1. monoclinic Ga2O3, Ir substitutional on Ga, charge 0, on the Ga site with 6 O at 1.94 to 2.07 Å, atom: Ga with 6 O at 1.93 to 2.06 Å, 3.1 Å from the defect: r2SCAN ΔSCF (remark: such values missed their lab check, which had only other elements) Ga 2p XPS chemical shift vs. the equivalent site in the defect-free crystal -0.14 eV, Ga 2p core-level binding energy shift relative to the average over Ga sites in the perfect crystal -0.18 eV, Ga 2p BE shift due to initial-state effects, relative to the same lattice site in the pristine bulk -0.08 eV, final-state contribution to the Ga 2p core-level shift relative to the same site in the perfect crystal -0.06 eV
2. amorphous gallium-zinc oxide (5:1 Ga:Zn), Ga atom (with a share of the trapped electrons; neighbours O at 1.85, 1.87 and 1.89 Å; nearest metal Ga at 2.39 Å; 3.36 Å from the defect) at interstitial H (charge -1; as a hydroxyl; nearest metals Ga at 2.3 Å, Ga at 2.5 Å, Ga at 2.6 Å, Zn at 2.7 Å and Ga at 2.9 Å): LAK ΔSCF on r2SCAN geometries (remark: not checked against measurements; a learned potential made the glass; metals trap two of the electrons; without the cell's charged background, about 0.2 eV higher per unit of positive charge) Ga 2p core-level binding energy shift relative to the Ga average in the defect-free film -0.45 eV
3. amorphous indium-gallium oxide (1:2 In:Ga), Ga atom (neighbours O at 1.85, 1.87, 1.93 and 2.02 Å; H at 1.72 Å; nearest metal Ga at 2.89 Å; 1.72 Å from the defect) at interstitial H (charge -1; as H on metal; nearest metals Ga at 1.7 Å, In at 1.9 Å, Ga at 3.0 Å, Ga at 3.3 Å and In at 3.3 Å): r2SCAN ΔSCF (remark: not checked against measurements; a learned potential made the glass; usually not the lowest form at this charge; without the cell's charged background, about 0.2 eV higher per unit of positive charge) Ga 2p core-level binding energy shift relative to the Ga average in the defect-free film -0.05 eV
4. amorphous In-Ga oxide (In:Ga = 2:1), Ga atom (neighbours O at 1.87, 1.91, 1.96 and 2.24 Å; H at 1.64 Å; nearest metal Ga at 2.81 Å; 1.64 Å from the defect) at an O vacancy holding one H (charge +1; as H on metal; the missing O was bonded to 2 In and 2 Ga; nearest metals Ga at 1.8 Å, In at 2.2 Å, Ga at 2.3 Å, In at 2.4 Å and Ga at 3.4 Å): r2SCAN ΔSCF (remark: not checked against measurements; a learned potential made the glass; the structure isn't a minimum in HSE06; without the cell's charged background, about 0.2 eV higher per unit of positive charge) Ga 2p core-level binding energy shift relative to the Ga average in the defect-free film 0.16 eV